| compound | case | method | remark | result |
|---|---|---|---|---|
| hydroxylated bixbyite Y2O3(111), with 3.1 bridging OH per nm² | etch step HCl(g) → Cl (on 1 Y) + H (on 1 O) (HCl splitting its H-Cl bond, starting over Y and O), 1.94 nm² surface cell | r²SCAN+rVV10 | not checked against measurements; no saddle was found | activation barrier relative to the initial state 0.00 eV |
| bare bixbyite In2O3(111) | etch step SOCl2(g) → Cl (on 2 In) + SOCl (on 1 In and 1 O), with the surface's In-O parted (SOCl2 breaking its S-Cl bond), 1.78 nm² cell | r²SCAN+rVV10 | not checked against measurements | Ea (from the adsorbed state) 0.19 eV; transition-state energy relative to the separated reactants -0.87 eV; ΔE‡_rev 2.08 eV |
| clean rutile-type GeO2(110) | etch step CH3F(g) → CH3 (on 1 O) + F (on 1 Ge) (CH3F breaking its C-F bond), 1.07 nm² surface cell | rev-vdW-DF2//r²SCAN+rVV10 | not checked against measurements; sensitive to the slab's thickness | Ea (from the adsorbed state) 1.45 eV; transition-state energy relative to the separated reactants 0.79 eV; ΔE‡_rev 2.52 eV |
| hydroxylated monoclinic HfO2(-111), with 2.3 terminal OH and 2.3 bridging OH per nm² | reaction O-H* + O-InMe2* → (O)2InMe* + CH4 (later ligand exchange; following O-H* + InMe3 → O-InMe2* + CH4; the grafted In is bonded to one O and one OH of the surface), 1.31 nm² supercell | HSE06-D3(BJ)//r²SCAN+rVV10 | r2SCAN+rVV10 missed its lab check on barriers | activation energy Ea 1.68 eV; reverse activation energy relative to the adsorbed products 1.25 eV |
| hydroxylated α-Al2O3(0001) (15.3 bridging OH nm⁻²) | reaction O-H* + SiF4 → O-SiF3* + HF (first ligand exchange), 1.37 nm² supercell | rev-vdW-DF2//r²SCAN+rVV10 | r2SCAN+rVV10 missed its lab check on barriers; a lower path may exist | activation energy Ea measured from the adsorbed state 0.36 eV; transition-state energy relative to the separated reactants -0.41 eV; reverse barrier (from the adsorbed state) 0.36 eV; effective barrier with desorption included (largest climb from any state to a later one along the reaction path) 0.76 eV |
| fluorinated beta-Ga2O3(010), 11.6 F/nm² | ligand transfer F* + AlCl(CH3)2 → Cl* + AlF(CH3)2, which hands Cl to a top Ga atom (originally bonded to 3 F and 2 O), 1.37 nm² surface cell | HSE06-D3(BJ)//r²SCAN+rVV10 | r2SCAN+rVV10 missed its lab check on barriers; a higher saddle may lie on the way; a lower path may exist; the surface is metastable, as it has a lower form | Ea from the adsorbed state 0.45 eV; transition-state energy relative to the separated reactants -1.82 eV; reverse activation energy from the adsorbed products 0.34 eV |
| (-111) face of β-ZrF4 | ligand transfer F* + Ga(CH3)3 → CH3* + GaF(CH3)2, which hands CH3 to a top Zr atom (originally bonded to 6 F), 1.80 nm² surface cell | ωB97M-V//r²SCAN+rVV10 | r2SCAN+rVV10 missed its lab check on barriers; a higher saddle may lie on the way; a lower path may exist | Ea from the adsorbed state 0.44 eV; transition-state energy relative to the separated reactants -0.18 eV; reverse activation energy from the adsorbed products 0.42 eV |
| (2×1) Si0.5Ge0.5(100) with one hydrogen atom chemisorbed on each atom of the surface dimers | etch step (*Ge)2(*GeH)Si(OH) + H2O(g) → (*Ge)2Si(OH)2 + *GeH2 (H2O breaking the Si-Ge dimer bond), Si site with initial bond lengths Si-O 1.66 Å and Si-Ge 2.39, 2.39, 2.46 Å, breaking the 2.46 Å bond, 1.22 nm² cell | RPBE//r²SCAN+rVV10 | r2SCAN+rVV10 missed its lab check on barriers; one random arrangement of the alloy | Ea (from the adsorbed state) 1.42 eV |
| β-Si3N4(0001) surface with 6.0 NH2 groups and 6.0 NH groups per nm² | etch step (*N)2(*NH)SiF + HCl(g) + NH3(g) → (*N)2SiClF···*NH2 + NH3(g) (HCl adding across the Si-N back bond (to *NH), with NH3 as the proton's relay), 1.50 nm² surface cell | HSE06-D3(BJ)//r²SCAN+rVV10 with a CCSD(T) cluster correction | r2SCAN+rVV10 missed its lab check on barriers; a higher saddle may lie on the way; a proton is already shared or passed in the adsorbed state; the saddle covers only a later part of the step | Ea (from the adsorbed state) 3.04 eV |
| otherwise H-terminated 4H-SiC(0001) with bilayer steps | reaction CH3Cl(g) → CH3* + Cl* (dissociative adsorption) at two neighbouring atoms of a step's edge (bare C and bare C), 2.62 nm² surface cell | r²SCAN+rVV10 | this method missed its lab check on barriers; a higher saddle may lie on the way; a spin crossing wasn't calculated | Ea from the adsorbed state 1.32 eV; transition-state energy relative to the separated reactants 1.06 eV; backward reaction barrier 3.69 eV; ΔE‡_overall, largest rise from any state to a subsequent one 1.32 eV |
| amorphous Na2Si2O5 network | reaction Si-O + HF → Si-F + H-O of one molecule with one Si-O bond, for one representative 1.61 Å Si–O bond, attacked Si coordinated by 4 O, leaving O by 2 Si, Si–O–Si angle 162° | r²SCAN+rVV10 | barely checked against measurements; a learned potential made the glass; other bonds change too; probably about 0.2 eV too low, to judge by coupled cluster on molecules; the search is unsure in glasses with a metal; includes the molecule's move from another atom, where it may react more easily; leaves out any barrier to the bond's final parting; a higher saddle may lie on the way | activation barrier ΔE‡ referenced to the molecule's most stable precursor state at the bond 0.97 eV |
| a-SiO2 (4.1 OH/nm²) | etch step (*O)2SiF2 + HF(g) + iPrOH(g) → (*O)SiF3 + *OH + CH3(CH(CH3)(OH))(g) (HF breaking the Si-O back bond, with iPrOH as the proton's relay; once the site has reacted with 1 HF), at the Si atom initially bonded to two F (1.57, 1.58 Å) and two O (1.60, 1.61 Å), 1.61 Å bond cleaved, 1.45 nm² surface cell | rev-vdW-DF2//r²SCAN+rVV10 | r2SCAN+rVV10 missed its lab check on barriers; one patch of a glass that a learned potential made; one site of one small amorphous model; the surface is metastable, as it has a lower form | Ea (from the adsorbed state) 0.65 eV; effective barrier (largest energy rise from an earlier to a later state along the pathway, including desorption) 1.06 eV |
| (111) surface of germanium with every outermost atom terminated by a single hydrogen atom | etch step (*Ge)SiH3 + HF(g) → *GeH + SiH3F(g) (HF breaking the last Si-Ge back bond), 1.25 nm² surface cell | RPBE//r²SCAN+rVV10 | r2SCAN+rVV10 missed its lab check on barriers | Ea (from the adsorbed state) 1.52 eV; transition-state energy relative to the separated reactants 1.54 eV; reverse activation energy relative to the adsorbed products 2.31 eV |
| amorphous GeSe network | reaction Ge-Se + HF → Ge-F + H-Se of one molecule with one Ge-Se bond, for a representative 2.37 Å Ge–Se bond, attacked Ge coordinated by 2 Se and 2 Ge, leaving Se by 2 Ge, Ge–Se–Ge angle 107° | r²SCAN+rVV10 | barely checked against measurements; a learned potential made the glass; other bonds change too; probably about 0.2 eV too low, to judge by coupled cluster on molecules | activation barrier ΔE‡ referenced to the molecule's most stable precursor state at the bond 0.79 eV |
| clean anatase TiO2(101) | reaction SiH(NMe2)3 → SiH(NMe2)2* + NMe2* (dissociative adsorption), 1.16 nm² supercell | r²SCAN+rVV10 | this method missed its lab check on barriers | activation energy Ea measured from the adsorbed state 0.71 eV; transition-state energy relative to the separated reactants -0.76 eV; ΔE‡_rev 0.77 eV; effective activation barrier E_eff (maximum height of any state above any preceding state) 0.71 eV |
| bare Al(111) | reaction Pt(MeCp)Me3 → Pt(MeCp)Me2* + Me* (dissociative adsorption), 1.10 nm² cell | r²SCAN+rVV10 | this method missed its lab check on barriers; a barrierless path may exist; a higher saddle may lie on the way; a lower path may exist | Ea from the adsorbed state 0.22 eV; transition-state energy relative to the separated reactants -0.73 eV; ΔE‡_overall, largest rise from any state to a subsequent one 0.22 eV |
| hydroxylated ZrO2(001) of the monoclinic phase, with 7.5 bridging OH groups per nm² | reaction O-Zr(C5H5)(NMe2)2* + H2O → O-Zr(C5H5)(NMe2)(OH)* + HNMe2 (co-reactant's ligand exchange; following O-H* + ZrCp(NMe2)3 → O-Zr(C5H5)(NMe2)2* + HNMe2; the grafted Zr is bonded to two O and one OH of the surface), 1.07 nm² supercell | rev-vdW-DF2//r²SCAN+rVV10 | r2SCAN+rVV10 missed its lab check on barriers; a higher saddle may lie on the way; the barrier may be largely the molecule's release from another site | activation energy Ea measured from the adsorbed state 0.82 eV; transition-state energy relative to the separated reactants 0.00 eV; reverse activation energy relative to the adsorbed products 1.16 eV |
| (110) surface of silicon with every outermost atom terminated by a single hydrogen atom | etch step (*Si)(*SiH)2SiH + F2(g) → (*Si)(*SiH)2SiF + HF(g) (F2 replacing H), 1.25 nm² surface cell | r²SCAN+rVV10 | this method missed its lab check on barriers; a lower path may exist; for an etchant aimed at that atom, though a free one may go elsewhere; no saddle was found | energy barrier measured from the path's initial state 0.00 eV |
| clean La2O3(0001) (hexagonal polymorph) | etch step SF4(g) → F (on 3 La) + SF3 (on 2 La and 1 O), with the surface's La-O formed (SF4 breaking its S-F bond), 1.20 nm² surface cell | r²SCAN+rVV10 | not checked against measurements; no saddle was found; the path starts from an adduct; the saddle covers only a later part of the step | energy barrier measured from the path's initial state 0.00 eV |
| amorphous La2Hf2O7 network | reaction La-O + H2O → La-OH + H-O of one molecule with one La-O bond, one La–O bond (2.42 Å, chosen for a low saddle-point energy), La under attack 6-fold coordinated by O, leaving O shared by 1 Hf and 2 La at 104° and 131° to the bond | rev-vdW-DF2 on r²SCAN+rVV10 geometries | barely checked against measurements; a learned potential made the glass; other bonds change too; probably about 0.2 eV too low, to judge by coupled cluster on molecules; the search is unsure in glasses with a metal; next to no barrier is left with zero-point energy; the attacked bond doesn't fully break | activation barrier ΔE‡ referenced to the molecule's most stable precursor state at the bond 0.07 eV |
| GaN (0001) slab carrying 0.75 F per top Ga | ligand transfer F* + AlCl(CH3)2 → CH3* + AlFCl(CH3), which hands CH3 to a top Ga atom (originally bonded to 3 N and 3 F), 1.40 nm² surface cell | rev-vdW-DF2//r²SCAN+rVV10 | r2SCAN+rVV10 missed its lab check on barriers; a barrierless path may exist; a bond has opened before the start, over an unknown barrier; other bonds change too; the polar slab has an unscreened field | Ea from the adsorbed state 0.17 eV; overall activation energy with desorption included, taken as the largest climb from any state to a later one 3.08 eV |
| InF3(01-12) | ligand transfer F* + AlCl(CH3)2 → CH3* + AlFCl(CH3), which hands CH3 to a top In atom (originally bonded to 6 F; already with 2 CH3 in place of as many F), 1.17 nm² cell | HSE06-D3(BJ)//r²SCAN+rVV10 | r2SCAN+rVV10 missed its lab check on barriers; a higher saddle may lie on the way; a lower path may exist; other bonds change too; the barrier may be largely the molecule's release from another site | Ea from the adsorbed state 1.96 eV; transition-state energy relative to the separated reactants -0.64 eV; reverse activation energy from the adsorbed products 2.35 eV; overall activation energy with desorption included, taken as the largest climb from any state to a later one 2.84 eV |
| clean β2(2×4)-reconstructed InAs(001) | reaction Al(CH3)3(g) → Al(CH3)2* + CH3* (dissociative adsorption; Al(CH3)2 goes to the As atom and CH3 to the In atom) at a threefold atom at the trench's edge and the dimer atom that it bears (bare In and bare As), 2.96 nm² surface cell | HSE06-D3(BJ)//r²SCAN+rVV10 | r2SCAN+rVV10 missed its lab check on barriers | Ea from the adsorbed state 0.08 eV; transition-state energy relative to the separated reactants -1.06 eV; backward reaction barrier 0.04 eV |
| (100)-oriented LiF surface | ligand transfer F* + WCl6 → Cl* + WFCl5, which hands Cl to a top Li atom (originally bonded to 5 F), 1.18 nm² surface cell | rev-vdW-DF2//r²SCAN+rVV10 | r2SCAN+rVV10 missed its lab check on barriers; a higher saddle may lie on the way; a lower path may exist | Ea from the adsorbed state 1.28 eV; transition-state energy relative to the separated reactants 0.94 eV; reverse activation energy from the adsorbed products 1.19 eV; overall activation energy with desorption included, taken as the largest climb from any state to a later one 1.28 eV |